Calculated properties

adsorbate-free Ir(111), surface Ir atom (bonded to 9 Ir, and to C of the adsorbate; level with the adsorbate-free surface's top heavy atom) beside the adsorbed product of the step C5H5* → C5H4* + H* (earlier: Cp is adsorbed alone), θ = 0.98 nm⁻² by r2SCAN+rVV10 (remark: the product may have lower forms) => minimum Ir–Ir bond length 2.62 Å, maximum Ir–Ir bond length 2.86 Å, Ir–C bond length to the adsorbate 2.08 Å